When SnPO3F [P21/c] is calculated with r²SCAN+rVV10, the calculated 1L band gap is 4.28 eV and the calculated single-layer band gap including spin-orbit interaction is 4.26 eV. We ran HSE06 on triclinic C12H12BIN8Pb [#2] and found that its calculated 1L band gap is 4.62 eV. When rhombohedral BaSn2As2 [#166] is calculated with HSE06, the calculated 1L band gap is 1.23 eV. When monoclinic PtGeO4 [#12] is calculated with HSE06, the calculated 1L band gap is 3.80 eV. We ran HSE06 on monoclinic rhodium(III) bromide [#12] and found that its calculated 1L band gap is 2.92 eV. We ran HSE06 on triclinic LiTl(IO3)4 [#2] and found that its calculated 1L band gap is 3.87 eV. We ran HSE06 on triclinic tin(IV) iodate [#2] and found that its calculated 1L band gap is 4.26 eV. When Ba6Pd2Cu [C2/m] is calculated with r²SCAN+rVV10, the calculated 1L band gap is 0.00 eV. We ran HSE06 on monoclinic copper sulfate [#11] and found that its calculated 1L band gap is 4.02 eV. We ran r²SCAN+rVV10 on tetragonal OsO2Br2 [#139] and found that its calculated 1L band gap is 0.00 eV. When monoclinic LiSbO2 [#14] is calculated with r²SCAN+rVV10, the calculated 1L band gap is 3.62 eV, the calculated smallest direct gap of the isolated layer is 3.90 eV and the calculated single-layer band gap including spin-orbit interaction is 3.61 eV. When monoclinic Fe2VTe3 [#11] is calculated with r²SCAN+rVV10, the calculated 1L band gap is 0.00 eV. We ran r²SCAN+rVV10 on hexagonal CmHAt2 [#194] and found that its calculated 1L band gap is 2.72 eV, its calculated smallest direct gap of the isolated layer is 2.73 eV and its calculated single-layer band gap including spin-orbit interaction is 1.74 eV. We ran HSE06 on monoclinic FeTa2S6 [#8] and found that its calculated 1L band gap is 2.03 eV. When monoclinic PtTiF6 [#12] is calculated with r²SCAN+rVV10, the calculated 1L band gap is 1.99 eV and the calculated single-layer band gap including spin-orbit interaction is 1.74 eV. When monoclinic PbIn2Br2Cl2 [#12] is calculated with r²SCAN+rVV10, the calculated 1L band gap is 2.87 eV, the calculated smallest direct gap of the isolated layer is 2.92 eV and the calculated single-layer band gap including spin-orbit interaction is 2.55 eV. When tetragonal Ba2InO3I [#129] is calculated with HSE06, the calculated 1L band gap is 3.20 eV. We ran r²SCAN+rVV10 on Sr2NiGa [R3m] and found that its calculated 1L band gap is 0.00 eV. We ran HSE06 on rhombohedral LaSAt [#166] and found that its calculated 1L band gap is 3.36 eV. When orthorhombic CeS3 [#63] is calculated with HSE06, the calculated 1L band gap is 1.70 eV. When triclinic LiVCl4 [#2] is calculated with HSE06, the calculated 1L band gap is 2.78 eV. We ran HSE06 on hexagonal UHCl2 [#194] and found that its calculated 1L band gap is 2.50 eV. We ran HSE06 on tetragonal CaBiSe2F [#129] and found that its calculated 1L band gap is 1.14 eV. We ran HSE06 on GdAt2Br [C2/m] and found that its calculated 1L band gap is 3.61 eV.